Simulation summary

| crystal | space group | case | method | remark | result |
|---|---|---|---|---|---|
| surface reaction AlH₂(CH₃)_ads → AlH₂_ads + CH₃_ads at the Al/Ru-terminated (110) surface of RuAl | - | - | harmonic transition-state theory on RPBE//rev-vdW-DF2 | a bond is so stretched that an adsorbate may be little more than its pieces; the barrier may be far too high, as the path may not begin at the reactant's lowest pose; no saddle, as the path falls straight to the products | log10 of the forward rate constant in s⁻¹ at 200 °C -3.0; log10 of the forward rate constant in s⁻¹ at 300 °C -0.5; log10 of the forward rate constant in s⁻¹ at 400 °C 1.3 |
| elementary step CH₂CH* + * → CH₂* + CH* on Al-terminated NiAl(100) | - | - | rev-vdW-DF2 | this method missed its lab check; only an estimate, as no saddle converged | barrier height from the adsorbed reactant to the transition state 1.46 eV |
| gas-phase ion-pair formation e⁻ + SeCl(SMe) → SeCl⁻ + SMe⁺ (rearranged) + e⁻ | - | - | ωB97M-V//ωB97X-D3(BJ) | not checked against measurements | thermochemical threshold at 0 K 7.85 eV |
| elementary step Al(CH₂CHCH₂)(CH₃)₂* + * → Al(CH₂CHCH₂)(CH₃)* + CH₃* on Al-terminated Ni₂Al₃(101̄1) | - | - | harmonic transition-state theory on r2SCAN+rVV10//rev-vdW-DF2 | the same calculation in rev-vdW-DF2 missed its lab check on barriers | log10 of the forward rate constant in s⁻¹ at 200 °C 8.6; log10 of the forward rate constant in s⁻¹ at 300 °C 9.2; log10 of the forward rate constant in s⁻¹ at 400 °C 9.7; common logarithm of the rate constant of the back reaction in s⁻¹ per site, at 300 °C and unit coverages 5.7; log10 of the reaction probability per incident gas molecule at 300 °C 0.0 |
| surface-hydroxylated m-HfO₂(1̄11) (2.3 OH_t and 2.3 OH_br per nm²) | - | C atom (in C7H9Ru; bonded to H, 2 C and Ru; one of 4 alike) of the adsorbed product of the step O-H* + Ru(EtCp)(dmpd) → O-Ru(EtCp)* + Hdmpd (dmpd = 2,4-dimethylpentadienyl), adsorbate coverage of 0.76 per nm² | HSE06 ΔSCF on r2SCAN+rVV10 geometries | not checked against measurements; the product may have lower forms | core-level C 1s binding-energy shift (relative to C bonded to H, 2 C and Ru in gaseous Ru(EtCp)(dmpd), C-C 1.43 Å, C-Ru 2.22 Å) 0.13 eV |
| reaction of H₃PO₄ with the tin silicate model compound SnF₃-OSi(OH)₃ to break the Sn–O bond under aqueous conditions | - | 3 additional explicit water molecules, 1 M etchant, pathway in which the metal first binds the incoming group | ωB97M-V/C-PCM//B3LYP-D4 | this method missed its lab check; includes the metal's uptake of water; the metal may hold too few waters; forms with a further bridge, which can be much lower, were left out | ΔG of the reactant complex vs. separated reactants (25 °C) -136.6 kJ mol⁻¹; G(TS1) − G(separated reactants) for Sn–O formation at 25 °C -88.8 kJ mol⁻¹; free-energy difference at 25 °C (first intermediate, with the bond intact and a non-water entering group attached to the metal, minus separated reactants) -145.6 kJ mol⁻¹; Gibbs free energy change at 25 °C from the separated reactants to the second intermediate, with the bond intact and a new non-water ligand on the metal center -121.7 kJ mol⁻¹; free energy at 25 °C of the third activated complex (cleavage of the Sn-O bond) with the separated reactants taken as zero -86.3 kJ mol⁻¹; product-complex free energy at 25 °C, referenced to the free reactants -125.4 kJ mol⁻¹ |
| Ni2Si | Pnma | In on Ni's site, the lowest of the inequivalent sites | optB86b-vdW on r2SCAN geometries | not checked against measurements | heat of solution of indium (references: bulk In and bulk Ni) 2.99 eV |
| In-Ga-O in the amorphous phase (In:Ga at. ratio 2:1) | - | In atom (with a share of the trapped electrons; neighbours O at 2.12, 2.21, 2.26, 2.31 and 2.48 Å; nearest metal Ga at 2.77 Å; 2.0 Å from the defect) at an O vacancy (charge 0; the missing O was bonded to 2 In and 1 Ga; nearest metals Ga at 1.6 Å, In at 2.0 Å, In at 2.6 Å, In at 3.1 Å and In at 3.4 Å) | r2SCAN ΔSCF | not checked against measurements; a learned potential made the glass | In 3d core-level shift (CLS) from the mean In binding energy in the pristine film -0.13 eV |
| added oxygen atom in amorphous Ru₈₀P₂₀ | - | averaged over models, preferred site half filled, in equilibrium with ³O₂ as an ideal gas | PBEsol on rescaled r2SCAN geometries | not checked against measurements; a most stable site has a host atom moved to another place, and a lower one may have been missed; a learned potential made the glass | log₁₀[p_gas(25 °C)/bar] -13.8; log₁₀[p_gas(100 °C)/bar] -9.1; log₁₀[p_gas(400 °C)/bar] -0.8 |
| OH/H-terminated Ge(100)-(2×1) (one of each per dimer, all OH on one side of the row) | - | etch step (*Ge)2(*GeH)Ge(OH) + HF(g) + H2O(g) → (*Ge)2GeF(OH) + *GeH2 + H2O(g) (HF breaking the Ge-Ge dimer bond, with H2O as the proton's relay), at the Ge whose 2.51 Å bond ruptures, initially bound to O at 1.80 Å and to Ge at 2.44, 2.45 and 2.51 Å, lateral cell area 1.28 nm² | HSE06-D3(BJ)//r2SCAN+rVV10 with a ωB97M-V cluster correction | not checked against measurements | simultaneous adsorption energy of both reactant molecules (below zero when bound) -1.43 eV; energy of the separated products relative to the separated reactants -0.58 eV; energy of reaction from infinitely separated reactants to surface-bound products prior to desorption -1.12 eV; energy required to desorb the volatile reaction product 0.54 eV |
| gas-phase reaction TaMe5 + H2O → TaMe4(OH) + CH4 | - | - | transition-state theory on ωB97M-V//PBE0-D3(BJ) | not checked against measurements; the barrier from the reactants' complex may be much higher | log10(k′/s⁻¹), with k′ the pseudo-first-order rate constant at 100 Pa co-reactant and 200 °C 0.4; log10(k′/s⁻¹), with k′ the pseudo-first-order rate constant at 100 Pa co-reactant and 300 °C 0.7; log10(k′/s⁻¹), with k′ the pseudo-first-order rate constant at 100 Pa co-reactant and 400 °C 0.9 |
| 2H-tungsten diselenide | P6₃/mmc | Cl-H pair (Cl(Se)–Hᵢ), 2H polytype, at the measured lattice, charge -1, Cs symmetry, local vibrational mode: the highest of 3 | DFT-r2SCAN | - | mode kinetic energy fraction on the defect H 0.99; angle between the c axis and the displacement of the defect H atom 90 deg |
| amorphous SiO₂ with 4.1 OH/nm² | - | band of the O-C stretch of CH3 bonded to O (mixed with the Si-O stretch of O bonded to C and Si; the higher in wavenumber of 2 such; one mode per cell) at the reacting site after the step O-H* + SiPh(OMe)3 → O-SiPh(OMe)2* + MeOH, A_cell = 1.5 nm² | r2SCAN+rVV10 | not checked against measurements; one small patch, and a learned potential made the glass; the product may have lower forms | absolute IR intensity A per cell (E-field perpendicular to the surface) 71 km/mol |
| amorphous InGaZnO4 (cooled at 3 K/ps) | - | O atom (bonded to 2 In, 1 Ga and 1 Zn; 3.57 Å from the defect) at an O vacancy with one H 2.9 Å away (charge -1; as H on metal; the missing O was bonded to 3 In; the metals nearest to the vacant site are In at 1.9 Å, In at 1.9 Å, In at 2.0 Å, Zn at 2.9 Å and Ga at 3.5 Å) | DFT-r2SCAN | such values missed their lab check; a learned potential made the glass; metals trap two of the electrons, and in HSE06 such forms are almost never as stable as charge +1; includes a lasting rearrangement of the glass | ¹⁷O quadrupolar coupling constant C_Q -2.55 MHz; η (EFG) 0.33 |
| GaAlAs₂ (P-4m2) containing 1.4×10²¹ Cd atoms/cm³ in place of 12.5% of the Ga atoms | - | atomically ordered alloy, neutral dopants on a regular lattice, r2SCAN cell of the dopant-free crystal, SOC off | DFT-r2SCAN | the same calculation in HSE06 missed its lab check | increase in the optical gap ΔEg,opt 0.394 eV; m*_opt (holes) 0.544 m_e; unscreened plasma frequency 1.86 eV |
| reaction 3 HfCpCl3(g) + 21/4 N2H4(g) → Hf3N4(s) + 3 CpH(g) + 3/2 H2(g) + 9/4 N2(g) + 9 HCl(g) + 2 NH3(g) | - | - | RPBE//rev-vdW-DF2 | this method missed its lab check, putting depositions too far uphill | electronic contribution to the reaction energy 2.88 eV; reaction free energy at 200 °C with each gas at 1 bar -4.55 eV; reaction free energy at 300 °C with each gas at 1 bar -5.72 eV; reaction free energy at 400 °C with each gas at 1 bar -6.91 eV |
| amorphous indium gallium zinc oxide with an atomic ratio of In:Ga:Zn = 1:3:2 | - | O atom (bonded to 2 In and 1 Ga at 1.86 to 2.15 Å), undefected host, quenched structure no. 8 | r2SCAN with semicore states | such values missed their lab check; a learned potential made the glass | ¹⁷O quadrupolar coupling constant C_Q 4.81 MHz |
| SiH₂I₂* dissociation to SiH₂I* + I* on the (112) face of Si-terminated tetragonal MoSi₂ carrying 1.8 C₆H₆ per nm² | - | lateral cell area: 1.65 nm² | RPBE//rev-vdW-DF2 | an adsorbed state may be short-lived | reverse activation energy relative to the separately adsorbed products 1.25 eV |
| niobium trialuminide | I4/mmm | substitutional Mo impurity at the Nb site (Mo(Nb)), chemical potentials bounded by the elemental phases or spontaneous vacancy formation, competing compounds not considered | optB86b-vdW on r2SCAN geometries | not checked against measurements | heat of solution of bulk molybdenum at the Nb-rich limit 0.45 eV; heat of solution of bulk molybdenum at the Al-rich limit -1.22 eV |
| niobium disilicide | P6₂22 | Ir diffusion via vacancies, substitutional on the Si site, paired with V_Si | DFT-r2SCAN | not checked against measurements; activation energies built on it missed their lab check | diffusion barrier along [001] 1.25 eV; upper limit on the migration energy for diffusion in all three dimensions 1.41 eV; highest saddle-point energy for solute jumps, relative to the most stable solute–vacancy pair 1.25 eV |
| hydroxyl-covered (0001) face of alpha-Al₂O₃ bearing 15.3 bridged OH groups per square nanometre | - | Co atom (in C2CoO2; bonded to 2 C, and to 2 O of the surface) of the adsorbed product of the step O-H* + CoCp(CO)2 → O-Co(CO)2* + CpH, adsorbate coverage of 0.73 per nm² | r2SCAN on r2SCAN+rVV10 geometries | the product may have lower forms; less sure, as electrons probably drifted into a level that the hole pulls down | Co Bader charge (core-hole state, incl. hole charge) 0.73 e; gain in QTAIM electron population of the adsorbate due to the core hole (exaggerates the charge transfer) 0.46 |
| gaseous Mn(SiH3)(CO)4 | - | name: tetracarbonyl(silyl)manganese | ωB97M-V//ωB97X-D3(BJ) | not checked against measurements; far from the other functionals | adiabatic electron affinity 2.34 eV |
| H-terminated 4H-SiC(0001̄) (one H per top C) with 6.1 H per nm² replaced by F | - | A = 0.98 nm² per surface cell | r2SCAN+rVV10 | a rebuilt layer, which a real surface needn't reach; on the hexagonally stacked one of this polytype's two terraces | mean net atomic charge (Bader) of added F with 1 Si neighbors -0.88 e; mean F-Si bond length for added F bonded to 1 Si 1.608 Å |
| Si(100)-(2×1) surface with all dimers doubly occupied by H (one per dimer atom) | - | one impact of a neutral 50 eV Ar atom, normal incidence, aimed at a point 0.1 Å from the middle of the widest gap between the top atoms, trajectory passing 1.91 Å from a Si atom 1.2 Å below the top and 0.15 Å from a Si atom 2.5 Å below the top, slab at 0 K, depth measured down from the host's highest atom, negative above it | r2SCAN molecular dynamics | one trajectory, not a mean | Ek(projectile) at t = 0.8 fs 50.02 eV; Ek(projectile) at t = 5 fs 49.97 eV; Ek(projectile) at t = 9.2 fs 49.83 eV; Ek(projectile) at t = 13.4 fs 49.27 eV; Ek(projectile) at t = 17.6 fs 47.20 eV; Ek(projectile) at t = 22 fs 41.58 eV |